Relaxed structures from a DFT study of one Ar atom in amorphous As2Se3

They can include metastable forms, forms that only their symmetry keeps from distorting, and reference structures, such as a clean host or a free molecule. Many lattices were held, and may come from another functional. Learned potentials proposed many of the starting structures, and made any amorphous part.

A cell of the film with one added Ar (1 Ar, 42 As and 63 Se atoms), relaxed in r2SCAN+rVV10:
106
Lattice="14.5359 -0.3876 0.4641 -0.3827 14.5631 0.4318 0.491 0.4593 14.5734" pbc="T T T"
Se 4.79 5.794 0.467
As 1.497 10.212 0.535
Se 1.295 1.656 0.776
As 2.332 14.259 0.994
As 7.307 0.939 1.148
Se 1.552 7.908 1.306
Se 8.761 12.571 1.425
As 6.426 11.849 1.479
Se 11.431 6.765 1.725
Se 5.981 2.717 2.083
As 5.886 8.459 2.054
As 12.7 11.994 2.242
As 12.866 8.646 2.324
As 12.957 4.991 2.393
Se 11.008 10.228 2.415
Se 2.812 11.078 2.41
As 9.201 3.621 2.535
Se 1.944 4.878 2.509
Se 7.832 7.104 2.635
Se 5.617 13.765 2.683
As 4.289 5.364 2.792
Se 8.945 1.232 2.9
As 2.113 2.454 2.874
Se 11.493 3.372 3.408
Se 6.303 10.401 3.425
Se 11.804 13.887 3.434
Se 4.218 7.653 3.584
As 1.173 11.446 4.129
Se 0.103 2.418 4.204
Se 13.51 8.314 4.622
Se 1.673 13.77 4.673
Se 8.777 12.165 4.84
As 7.197 6.674 4.908
Se 8.902 5.057 5.431
As 11.546 7.135 5.448
As 1.265 4.017 5.619
Se 10.415 0.391 5.809
Se 8.272 8.637 5.91
Se 2.451 10.429 5.926
As 10.813 11.398 5.876
As 12.05 13.599 5.852
Se 6.31 14.549 6.034
Se 12.69 5.082 6.07
Se 3.136 2.517 6.209
As 4.534 12.853 6.179
Se 1.085 7.322 6.776
As 7.724 12.852 6.909
Se 4.568 6.025 6.996
As 1.17 13.8 7.032
Se 10.989 2.26 7.111
Se 13.496 10.526 7.264
Se 5.904 11.241 7.325
Se 8.466 5.4 7.706
Se 11.377 7.982 7.698
As 1.175 11.417 7.681
As 8.996 7.775 8.012
Se 3.343 13.686 8.105
Se 5.577 2.145 8.212
Se 14.674 3.347 8.165
As 13.758 5.593 8.157
Se 10.183 11.685 8.226
As 2.641 6.585 8.411
As 3.323 3.007 8.574
As 5.832 7.208 8.662
Se 3.82 8.64 8.986
As 12.31 11.16 9.263
Se 1.752 1.249 9.429
As 10.623 1.904 9.53
Se 7.7 14.264 9.598
Se 11.458 4.181 9.719
Se 12.797 13.502 9.887
Se 5.523 5.338 10.144
As 7.828 10.431 10.084
As 6.712 1.418 10.212
Se 8.551 2.996 10.185
Se 0.421 4.763 10.899
As 6.82 12.546 11.026
As 1.975 9.084 11.121
Se 9.879 9.877 11.295
Ar 0.198 12 11.337
As 1.042 2.48 11.426
Se 8.86 6.338 11.47
Se 11.056 13.365 11.495
Se 3.36 11.062 11.748
As 3.886 0.695 11.802
Se 6.506 9.241 11.795
Se 3.321 3.084 11.921
As 12.572 4.381 11.897
As 6.599 5.943 12.203
Se 3.133 7.383 12.289
Se 12.183 2.142 12.619
As 8.588 8.403 12.731
Se 6.76 3.652 12.926
Se 8.087 13.28 12.947
Se 14.655 8.6 13.287
As 11.742 11.901 13.333
Se 1.659 14.262 13.496
Se 5.224 0.642 13.844
As 1.295 7.222 13.896
Se 4.078 10.531 13.877
As 9.354 11.564 14.093
As 5.114 3.81 14.707
Se 10.119 4.164 14.747
Se 12.572 13.652 14.777
Se 13.813 4.23 14.898
As 11.989 2.653 15.003

A cell of the film with one added Ar (1 Ar, 42 As and 63 Se atoms), relaxed in r2SCAN+rVV10:
106
Lattice="14.5359 -0.3876 0.4641 -0.3827 14.5631 0.4318 0.491 0.4593 14.5734" pbc="T T T"
Se 4.614 5.988 0.398
As 1.645 10.519 0.497
As 11.517 2.15 0.551
Se 1.341 1.678 0.669
As 2.377 14.281 0.858
As 7.274 1.173 1.207
Se 1.562 8.18 1.159
Se 8.751 12.987 1.377
As 6.497 12.092 1.488
Se 11.346 6.751 1.666
Se 5.877 2.948 2.066
As 5.931 8.622 2.066
As 12.696 8.684 2.312
As 12.928 5.044 2.38
Se 3.116 11.152 2.366
As 9.213 3.789 2.519
Se 1.902 4.923 2.491
Se 10.81 10.222 2.46
Se 7.692 7.044 2.596
Se 5.512 13.993 2.635
As 4.232 5.542 2.738
As 12.573 11.926 2.725
As 2.15 2.469 2.779
Se 8.765 1.475 3.087
Se 11.458 3.412 3.395
Se 6.673 10.545 3.366
Se 4.17 7.84 3.55
Se 11.575 13.869 3.67
Se 0.119 2.259 4.047
As 1.327 10.894 3.959
Se 0.716 13.2 4.473
Se 13.319 8.363 4.622
As 6.988 6.496 4.855
As 1.016 4.064 5.436
As 11.337 7.202 5.387
Se 8.761 4.981 5.481
Se 8.039 8.499 5.725
Se 9.28 11.488 5.694
Se 2.731 10.306 5.844
As 4.91 12.558 5.811
Se 3.123 2.927 5.996
As 12.145 13.917 6.026
Se 6.783 14.098 5.975
Se 10.292 0.229 6.083
Se 12.441 5.136 6.062
Se 1.119 7.069 6.467
As 11.539 11.549 6.504
As 1.196 13.584 6.776
Se 4.534 6.067 7.026
Se 10.593 2.327 7.066
Se 3.51 14.097 7.066
As 7.934 12.549 7.423
Se 5.944 11.116 7.499
Se 11.168 8.148 7.599
Se 8.341 5.466 7.74
As 1.655 11.352 7.701
As 8.769 7.879 7.916
Se 14.111 9.765 7.901
Se 14.46 3.316 8.014
As 13.71 5.618 8.034
Se 5.508 2.397 8.112
As 2.542 6.594 8.314
As 3.197 3.154 8.404
As 5.696 7.381 8.697
Se 11.294 12.19 8.803
Se 3.624 8.725 8.894
Se 1.763 1.254 9.106
As 10.497 1.884 9.446
Se 11.344 4.098 9.832
As 12.813 10.523 9.765
Se 6.42 14.073 9.764
Se 5.446 5.521 10.204
As 7.774 10.866 10.167
As 6.329 1.681 10.252
Se 8.445 2.898 10.293
Se 0.329 4.616 10.83
Se 14.346 12.053 10.902
As 1.794 9.603 10.992
As 1.008 2.322 11.185
Ar 12.442 7.384 11.238
Se 9.816 10.112 11.246
Se 8.862 6.532 11.476
Se 6.417 9.318 11.492
Se 3.38 11.412 11.557
As 3.909 0.685 11.679
As 7.032 12.784 11.696
Se 3.224 3.029 11.786
Se 12.509 13.198 11.824
As 12.528 4.153 11.987
Se 2.71 7.695 12.073
As 6.587 6.156 12.211
Se 9.123 13.843 12.226
As 8.465 8.631 12.625
Se 12.234 1.931 12.773
Se 6.775 3.885 12.948
Se 14.685 9.469 13.308
Se 1.675 14.228 13.391
Se 5.265 0.721 13.698
Se 4.108 10.781 13.662
As 0.95 7.789 13.766
As 12.031 11.854 13.794
As 9.508 12.17 13.908
As 5.05 4.013 14.652
Se 10.138 4.096 14.726
Se 13.835 4.19 14.961
Se 12.907 13.577 15.203

A cell of the film (42 As and 63 Se atoms), relaxed in r2SCAN+rVV10:
105
Lattice="14.5359 -0.3876 0.4641 -0.3827 14.5631 0.4318 0.491 0.4593 14.5734" pbc="T T T"
Se 4.656 6.062 0.347
As 1.484 10.395 0.425
Se 1.279 1.674 0.67
As 11.517 2.185 0.733
As 2.351 14.316 0.774
As 7.218 1.194 1.145
Se 1.408 8.073 1.123
Se 11.45 6.869 1.435
As 6.524 12.133 1.504
Se 8.796 12.997 1.493
Se 5.811 2.966 1.999
As 5.885 8.698 2.058
As 12.9 5.133 2.345
As 12.725 8.757 2.295
Se 2.916 11.147 2.256
As 9.116 3.882 2.413
Se 1.922 4.928 2.36
Se 7.68 7.16 2.605
Se 5.512 14.011 2.638
As 2.151 2.491 2.739
As 4.232 5.586 2.665
Se 10.841 10.261 2.661
As 12.688 11.862 2.89
Se 8.737 1.556 2.985
Se 6.462 10.632 3.419
Se 11.328 3.669 3.463
Se 4.104 7.88 3.489
Se 11.799 13.934 3.667
Se 0.141 2.388 4.053
As 1.317 11.096 4.054
Se 13.404 8.173 4.527
Se 1.312 13.476 4.542
As 6.938 6.621 4.845
As 11.377 7.11 5.324
As 1.213 4.072 5.439
Se 8.696 5.084 5.46
Se 10.263 0.366 5.721
Se 9.187 11.668 5.654
Se 7.975 8.602 5.781
Se 2.786 10.305 5.827
Se 3.146 2.66 6.048
Se 12.48 5.08 6.092
As 4.828 12.768 6.132
As 12.154 14.029 6.062
Se 6.683 14.337 6.129
Se 1.13 7.184 6.485
As 11.445 11.664 6.452
As 1.176 13.544 6.933
Se 10.141 2.319 6.98
Se 4.507 6.008 7.002
As 7.988 12.802 7.437
Se 11.168 8.13 7.512
Se 13.972 9.812 7.635
Se 6.046 11.289 7.631
Se 8.31 5.501 7.732
As 1.579 11.226 7.668
Se 3.409 13.917 7.746
As 8.789 7.909 7.918
Se 14.619 3.395 8.001
As 13.765 5.669 8.023
Se 5.597 2.361 8.178
As 2.547 6.625 8.31
As 3.275 3.142 8.403
As 5.728 7.32 8.634
Se 11.22 12.149 8.794
Se 3.695 8.706 8.884
As 9.845 1.121 9.061
Se 1.822 1.27 9.219
As 12.717 10.353 9.596
Se 12.116 1.523 9.815
Se 6.309 14.091 9.989
Se 5.492 5.491 10.188
As 7.888 10.983 10.206
As 6.401 1.779 10.375
Se 8.678 2.747 10.376
Se 14.302 11.751 10.848
As 1.721 9.408 10.949
As 0.849 2.314 11.22
Se 14.259 4.046 11.257
Se 9.877 10.158 11.347
Se 8.907 6.587 11.413
Se 6.458 9.368 11.371
As 11.988 3.214 11.513
Se 3.185 11.301 11.562
As 3.837 1.03 11.654
Se 2.93 3.304 11.873
As 7.107 12.771 11.854
Se 12.639 13.033 11.916
Se 2.721 7.554 12.064
As 6.636 6.212 12.158
Se 9.169 13.893 12.368
As 8.444 8.657 12.596
Se 6.888 3.986 12.977
Se 12.261 1.518 13.192
Se 14.496 9.118 13.153
Se 1.699 14.33 13.255
Se 3.982 10.676 13.642
Se 5.203 0.948 13.682
As 0.923 7.558 13.711
As 12.099 11.743 13.914
As 9.589 12.189 14.024
As 5.054 4.078 14.56
Se 10.177 4.105 14.668
Se 13.784 4.233 14.962
Se 13.159 13.397 15.293

A cell of the film (42 As and 63 Se atoms), relaxed in r2SCAN+rVV10:
105
Lattice="14.5359 -0.3876 0.4641 -0.3827 14.5631 0.4318 0.491 0.4593 14.5734" pbc="T T T"
Se 4.544 5.968 0.406
As 11.501 2.162 0.471
As 1.562 10.434 0.479
Se 1.308 1.673 0.64
As 2.327 14.265 0.799
As 7.253 1.149 1.213
Se 1.513 8.105 1.169
As 6.469 12.081 1.529
Se 8.736 12.938 1.509
Se 11.373 6.784 1.617
Se 5.877 2.947 2.06
As 5.851 8.617 2.068
As 12.92 5.049 2.335
As 12.732 8.691 2.325
Se 3.012 11.126 2.325
As 9.195 3.786 2.482
Se 1.861 4.883 2.524
Se 7.635 7.048 2.552
Se 10.85 10.226 2.561
Se 5.458 13.993 2.638
As 4.189 5.514 2.749
As 2.123 2.426 2.762
As 12.605 11.946 2.79
Se 8.751 1.477 3.085
Se 11.45 3.41 3.338
Se 6.559 10.528 3.405
Se 4.121 7.807 3.571
Se 11.59 13.874 3.748
Se 0.094 2.194 4.027
As 1.271 10.902 3.985
Se 0.786 13.23 4.515
Se 13.37 8.247 4.607
As 6.975 6.486 4.82
As 11.362 7.124 5.35
As 0.98 3.981 5.442
Se 8.746 4.959 5.411
Se 8.068 8.474 5.669
Se 9.282 11.44 5.666
Se 2.68 10.245 5.847
As 4.843 12.505 5.826
Se 6.764 13.997 5.903
Se 3.089 2.842 5.997
Se 12.429 5.05 6.048
As 12.121 13.9 6.119
Se 10.252 0.165 6.172
Se 1.108 6.964 6.473
As 11.523 11.511 6.527
As 1.197 13.544 6.844
Se 4.532 6.049 7
Se 10.426 2.305 7.086
Se 3.514 14.016 7.193
Se 5.906 11.015 7.445
As 7.881 12.45 7.37
Se 11.176 8.077 7.561
Se 8.328 5.435 7.673
As 1.615 11.282 7.719
As 8.776 7.844 7.865
Se 14.072 9.712 7.86
Se 14.39 3.204 7.995
As 13.682 5.52 8.039
Se 5.501 2.393 8.083
As 2.547 6.53 8.315
As 3.184 3.122 8.396
As 5.69 7.378 8.657
Se 11.224 12.033 8.848
Se 3.604 8.682 8.893
Se 1.753 1.232 9.158
As 10.401 1.967 9.496
Se 7.046 14.328 9.641
Se 11.344 4.183 9.775
As 12.744 10.316 9.756
As 6.408 1.717 10.202
Se 5.471 5.515 10.165
As 7.871 10.87 10.151
Se 8.412 3.1 10.299
Se 0.371 4.674 10.783
As 1.741 9.424 10.996
Se 14.255 11.831 10.953
As 1.024 2.374 11.207
Se 9.821 10.109 11.369
Se 8.813 6.598 11.542
Se 6.403 9.428 11.485
As 3.913 0.688 11.635
Se 3.205 11.329 11.566
As 7.13 12.896 11.554
Se 3.272 3.051 11.742
As 12.559 4.283 11.906
Se 12.471 13.056 11.876
Se 2.793 7.605 12.105
As 6.53 6.172 12.213
Se 9.178 13.814 12.399
Se 12.208 2.049 12.666
As 8.375 8.678 12.703
Se 6.728 3.898 12.948
Se 14.549 9.136 13.252
Se 1.644 14.265 13.308
Se 4.027 10.748 13.649
Se 5.234 0.704 13.684
As 1.014 7.583 13.778
As 12.032 11.788 13.908
As 9.504 12.104 14.049
As 5.015 3.992 14.662
Se 10.1 4.087 14.688
Se 13.804 4.215 14.896
Se 12.91 13.566 15.249

A cell of the film with one added Ar (1 Ar, 42 As and 63 Se atoms), relaxed in r2SCAN+rVV10:
106
Lattice="14.635 -0.0197 0.0833 -0.0248 14.6683 -0.4297 0.09 -0.4382 14.8518" pbc="T T T"
Se 5.592 11.79 -0.269
As 2.029 4.801 -0.111
As 10.577 9.534 0.07
Se 4.048 5.987 0.533
Se 2.556 13.716 0.489
As 3.355 11.438 0.561
Se 11.935 11.437 0.579
Se 13.752 9.95 0.829
Se 7.498 0.439 1.087
As 6.994 10.481 1.236
As 9.145 13.42 1.267
As 10.351 1.856 1.795
Se 12.714 6.474 1.775
As 10.319 6.584 1.964
Se 12.441 3.045 2.097
Se 6.081 3.401 2.237
Se 0.986 7.86 2.266
Se 0.392 1.103 2.413
Se 10.138 8.976 2.388
As 13.346 8.592 2.8
Se 7.976 12.017 2.841
As 2.002 14.173 2.781
Se 0.622 12.175 2.899
Se 10.494 -0.026 3.337
As 7.108 1.453 3.267
Se 6.869 7.211 3.255
Se 2.838 3.164 3.497
Se 5.287 -0.093 3.63
As 2.195 9.251 3.859
As 4.89 4.237 4.176
Se 10.234 5.734 4.215
Se 14.355 4.776 4.406
As 12.606 3.122 4.487
As 13.851 0.957 4.591
As 7.825 5.546 4.709
Se 12.438 11.948 4.758
As 7.621 8.846 4.898
Se 3.109 7.299 4.951
As 0.147 12.08 5.245
As 4.122 0.883 5.494
As 1.577 3.82 5.494
Se 0.638 9.714 5.636
Se 5.684 10.033 5.643
Se 5.707 2.708 5.891
Se 11.114 8.711 6.057
Se 0.693 1.708 6.244
Se 9.337 11.828 6.188
Se 8.364 0.566 6.526
As 9.65 2.658 6.488
Se 4.911 13.724 6.486
Se 7.815 7.103 6.582
As 3.987 8.662 6.743
As 11.508 10.974 6.761
As 11.941 0.048 7.02
As 12.442 5.52 7.498
As 9.71 13.853 7.499
As 12.69 7.948 7.717
Se 8.418 4.096 8.015
Se 5.196 6.946 7.954
Se 11.315 2.131 8.121
Se 0.103 5.283 8.187
Se 3.453 13.557 8.323
Se 13.34 13.896 8.349
As 3.636 4.296 8.369
As 6.802 2.419 8.727
Se 5.565 10.921 8.872
As 7.529 9.527 9.126
Se 3.167 6.49 9.256
Se 11.401 6.707 9.312
As 7.243 13.859 9.346
Se 2.212 2.679 9.538
As 14.552 3.345 9.708
As 9.216 11.258 9.825
Se 5.487 4.083 9.918
As 4.993 0.229 10.115
Se 1.812 9.646 10.153
As 11.696 13.795 10.151
Se 8.044 1.376 10.509
As 12.51 10.322 10.588
Se 7.687 6.474 10.986
As 0.396 7.802 10.977
Se 4.925 11.284 11.11
Se 6.769 8.647 11.214
Se 10.278 9.722 11.311
Se 8.063 12.761 11.331
Ar 1.093 -0.056 11.549
Se 12.327 1.2 11.633
Se 12.916 12.42 11.69
As 3.492 9.421 11.839
Se 10.121 4.559 11.943
Se 14.452 4.207 12.003
As 2.062 4.982 12.274
Se 4.585 -0.142 12.438
Se 13.427 9.019 12.371
As 4.103 2.211 12.638
As 9.104 6.546 12.901
Se 1.524 7.234 13.025
As 10.395 1.376 13.075
Se 2.275 10.92 13.305
As 5.609 5.212 13.446
Se 6.227 2.9 13.562
Se 11.064 3.556 13.865
Se 8.589 10.137 14.221
Se 2.72 2.055 14.606
Se 7.55 5.919 14.666
Se 11.439 0.151 14.853

A cell of the film with one added Ar (1 Ar, 42 As and 63 Se atoms), relaxed in r2SCAN+rVV10:
106
Lattice="14.635 -0.0197 0.0833 -0.0248 14.6683 -0.4297 0.09 -0.4382 14.8518" pbc="T T T"
As 10.491 9.671 0.038
Se 5.601 12.304 0.065
Se 3.941 5.48 0.496
Se 11.952 11.511 0.522
Se 2.282 13.53 0.467
As 3.414 11.412 0.563
Se 13.74 9.995 0.742
Se 7.717 0.566 1.061
As 9.374 13.578 1.283
As 7.029 10.845 1.397
As 10.507 2.054 1.743
Se 12.701 6.564 1.809
As 10.293 6.707 1.882
Se 12.64 3.138 2.095
Se 6.244 3.391 2.339
Se 0.969 7.925 2.297
Se 10.114 9.085 2.37
Se 0.4 1.048 2.49
As 13.335 8.711 2.76
As 1.945 14.028 2.79
Se 8.213 12.283 2.944
Se 0.488 12.105 3.01
Se 6.836 7.183 3.125
Se 10.697 0.206 3.312
As 7.132 1.341 3.288
Se 5.185 -0.079 3.382
Se 2.874 3.127 3.468
As 2.129 9.277 3.953
Se 10.174 5.703 4.069
As 4.917 4.174 4.21
Se 14.459 4.808 4.386
As 12.693 3.169 4.481
As 7.779 5.535 4.609
As 13.888 0.975 4.684
As 7.563 8.836 4.774
Se 12.352 11.985 4.875
Se 3.061 7.293 4.975
As 4.099 0.769 5.361
As 0.067 12.045 5.369
As 1.673 3.843 5.475
Se 5.648 10.006 5.58
Se 0.541 9.669 5.73
Se 5.655 2.582 5.886
Se 11.007 8.756 6.058
Se 0.749 1.775 6.298
Se 4.997 13.617 6.278
Se 9.251 11.846 6.391
As 9.639 2.682 6.543
Se 7.788 7.129 6.478
Se 8.4 0.568 6.554
As 4.005 8.633 6.752
As 11.433 10.975 6.858
As 11.907 0.061 7.073
As 12.56 5.55 7.191
As 9.696 13.91 7.625
As 12.511 7.927 7.748
Se 5.258 6.923 7.92
Se 8.326 4.079 8.033
Se 0.178 5.468 8.039
Se 3.526 13.44 8.102
Se 11.307 2.163 8.18
As 3.675 4.31 8.374
Se 13.363 13.907 8.353
As 6.766 2.378 8.774
Se 5.699 10.823 8.88
Se 11.226 6.369 9.032
As 7.701 9.505 9.216
Se 3.221 6.504 9.258
As 7.172 13.869 9.447
Se 2.153 2.716 9.459
As 14.53 3.497 9.494
As 4.831 0.15 10.042
Se 5.472 4.049 9.97
As 9.248 11.339 9.966
Se 1.798 9.691 10.087
As 11.85 13.961 10.26
Se 8 1.382 10.575
As 12.563 10.43 10.616
As 0.418 7.827 10.922
Se 4.954 11.237 11.083
Se 7.833 6.428 11.211
Se 6.873 8.597 11.272
Se 10.366 9.843 11.449
Se 7.986 12.788 11.436
Se 12.746 1.309 11.67
As 3.54 9.351 11.682
Se 13.119 12.517 11.694
Se 3.746 14.259 11.678
Se 14.374 4.386 11.767
As 2.01 4.973 12.186
Se 10.675 5.208 12.335
Se 13.478 9.052 12.34
As 3.608 1.965 12.53
As 10.752 1.732 12.984
Se 1.549 7.228 12.97
Se 2.396 10.815 13.258
As 8.877 6.484 13.357
As 5.586 4.531 13.5
Se 5.713 2.154 13.685
Se 11.489 3.794 14.018
Se 2.024 1.869 14.335
Se 8.532 10.409 14.312
Ar 5.403 8.097 14.392
As 1.88 4.243 14.614
Se 7.645 4.844 14.7
Se 11.534 0.328 14.772

A cell of the film with one added Ar (1 Ar, 42 As and 63 Se atoms), relaxed in r2SCAN+rVV10:
106
Lattice="14.635 -0.0197 0.0833 -0.0248 14.6683 -0.4297 0.09 -0.4382 14.8518" pbc="T T T"
Se 6.471 6.763 -0.098
Se 5.615 12.105 0.023
As 10.547 9.694 0.163
Se 3.41 5.694 0.479
Se 11.997 11.563 0.515
Se 2.392 13.547 0.458
As 3.424 11.396 0.723
Se 13.751 10.007 0.777
Se 7.594 0.601 0.958
As 9.267 13.626 1.202
As 10.595 2.006 1.407
As 7.079 10.758 1.421
Se 12.599 3.258 1.903
Se 12.651 6.644 1.934
As 10.242 6.853 2.049
Se 0.408 1.108 2.319
Se 6.206 3.536 2.274
Se 0.965 7.979 2.38
Se 10.152 9.247 2.526
As 1.956 14.147 2.736
As 13.339 8.793 2.843
Se 8.166 12.334 2.914
Se 0.545 12.18 2.951
Se 10.59 0.328 3.175
As 7.124 1.472 3.178
Se 6.863 7.31 3.304
Se 5.217 0.001 3.411
Se 2.897 3.101 3.417
As 2.155 9.334 4.016
As 4.891 4.22 4.185
Se 10.17 5.772 4.199
As 12.637 3.161 4.295
Se 14.428 4.783 4.284
As 13.822 0.969 4.46
As 7.779 5.594 4.731
Se 12.361 11.989 4.789
As 7.595 8.9 5.008
Se 3.041 7.351 5.072
As 0.07 12.156 5.299
As 4.166 0.816 5.418
As 1.615 3.783 5.385
Se 5.729 2.645 5.846
Se 0.573 9.808 5.778
Se 5.66 10.039 5.819
Se 0.673 1.698 6.123
Se 11.034 8.754 6.06
Se 9.284 11.844 6.344
Se 5.09 13.654 6.341
Se 8.419 0.568 6.441
As 9.607 2.711 6.433
Se 7.793 7.12 6.642
As 11.478 10.993 6.803
As 11.932 0.08 6.86
As 3.978 8.639 6.891
As 12.501 5.514 7.16
As 9.763 13.941 7.5
As 12.522 7.886 7.755
Se 11.336 2.179 7.995
Se 8.355 4.062 8.025
Se 0.126 5.352 7.983
Se 5.193 6.874 8.016
Se 13.458 13.968 8.108
Se 3.654 13.339 8.177
As 3.621 4.189 8.307
As 6.783 2.345 8.724
Se 11.213 6.337 9.025
Se 5.847 10.704 9.18
Se 3.144 6.351 9.271
As 7.827 9.328 9.338
Se 2.101 2.575 9.372
As 14.474 3.346 9.371
As 7.36 13.828 9.403
Se 5.432 3.983 9.896
As 9.412 11.189 9.94
As 11.929 13.869 9.984
As 5.038 0.08 10.052
Se 2.438 9.548 10.215
As 12.776 10.471 10.533
Se 8.035 1.386 10.556
As 0.67 7.975 10.871
Se 7.96 6.074 11.27
Se 12.625 1.289 11.394
Se 7.12 8.308 11.407
Se 8.27 12.782 11.375
Se 10.628 9.871 11.497
Se 5.444 11.049 11.493
Se 13.32 12.613 11.457
Se 14.208 4.26 11.64
As 1.837 4.827 12.079
As 3.877 9.24 12.097
Se 4.333 -0.294 12.3
Se 13.932 9.392 12.305
As 3.781 2.059 12.455
As 10.683 1.302 12.801
Ar 11.873 6.668 12.75
Se 1.567 7.093 12.917
As 4.983 5.091 13.411
Se 2.438 10.642 13.441
Se 5.791 2.825 13.575
Se 11.174 3.515 13.629
As 8.655 6.316 13.558
Se 2.2 1.795 14.258
Se 8.971 4.037 14.314
Se 8.568 10.321 14.333
As 1.561 4.089 14.475
Se 11.641 0.049 14.641

A cell of the film with one added Ar (1 Ar, 42 As and 63 Se atoms), relaxed in r2SCAN+rVV10:
106
Lattice="14.635 -0.0197 0.0833 -0.0248 14.6683 -0.4297 0.09 -0.4382 14.8518" pbc="T T T"
Se 6.694 6.843 -0.16
Se 5.607 12.083 -0.061
As 10.517 9.631 0.125
Se 2.404 13.618 0.403
Se 3.611 5.848 0.5
Se 11.948 11.516 0.453
As 3.391 11.436 0.625
Se 13.733 9.998 0.735
Se 7.577 0.626 0.98
As 9.23 13.625 1.191
As 7.032 10.737 1.378
As 10.583 2.017 1.481
Se 12.636 6.623 1.897
As 10.228 6.807 2.034
Se 12.576 3.254 2.056
Se 6.135 3.522 2.288
Se 0.949 7.964 2.307
Se 0.407 1.144 2.383
Se 10.129 9.207 2.494
As 1.969 14.149 2.7
As 13.324 8.777 2.797
Se 0.549 12.187 2.848
Se 8.129 12.304 2.876
Se 10.576 0.277 3.186
As 7.101 1.486 3.201
Se 6.852 7.263 3.268
Se 5.212 -0.015 3.415
Se 2.849 3.19 3.473
As 2.173 9.322 3.913
As 4.883 4.236 4.237
Se 10.158 5.721 4.186
As 12.628 3.117 4.441
Se 14.356 4.805 4.417
As 13.887 0.967 4.566
Se 12.342 11.932 4.641
As 7.767 5.56 4.719
Se 3.023 7.341 5.015
As 7.571 8.868 4.952
As 0.038 12.162 5.185
As 4.101 0.804 5.389
As 1.594 3.847 5.47
Se 0.621 9.837 5.687
Se 5.635 10.018 5.749
Se 5.671 2.609 5.871
Se 11.099 8.666 5.914
Se 0.715 1.74 6.226
Se 9.264 11.72 6.31
Se 4.988 13.646 6.348
As 9.639 2.544 6.375
Se 8.394 0.438 6.455
Se 7.781 7.112 6.609
As 11.491 10.913 6.658
As 3.955 8.627 6.838
As 11.928 -0.073 6.863
As 12.442 5.574 7.45
As 12.736 7.994 7.547
As 9.748 13.799 7.495
Se 8.358 3.991 7.85
Se 11.359 2.03 7.965
Se 5.184 6.866 7.969
Se 0.127 5.384 8.086
Se 13.431 13.809 8.13
Se 3.574 13.404 8.211
As 3.607 4.186 8.357
As 6.805 2.304 8.688
Se 5.744 10.73 9.05
Se 11.465 6.879 9.232
Se 3.176 6.361 9.302
As 7.726 9.362 9.282
As 7.311 13.806 9.385
Se 2.095 2.617 9.508
As 14.471 3.407 9.517
Se 5.488 3.975 9.863
As 9.316 11.194 9.948
As 5.02 0.133 10.037
As 11.974 13.865 10.078
Se 2.11 9.594 10.175
Se 8.07 1.343 10.515
As 12.607 10.307 10.537
Ar 10.557 4.009 10.616
As 0.547 7.833 10.895
Se 7.849 6.155 11.172
Se 6.981 8.357 11.346
Se 5.203 11.134 11.313
Se 8.146 12.757 11.382
Se 12.964 1.161 11.531
Se 10.447 9.784 11.495
Se 13.247 12.419 11.491
Se 14.238 4.311 11.808
As 3.703 9.296 11.934
As 1.883 4.882 12.195
Se 4.368 -0.192 12.312
Se 13.626 9.072 12.307
As 3.887 2.171 12.517
As 10.971 1.462 12.847
Se 1.564 7.156 12.97
Se 2.373 10.742 13.347
As 5.143 5.21 13.391
As 8.812 6.351 13.383
Se 5.946 2.94 13.559
Se 11.429 3.629 13.876
Se 9.132 4.077 14.183
Se 8.539 10.27 14.303
Se 2.409 1.906 14.406
As 1.741 4.193 14.615
Se 11.687 0.107 14.701
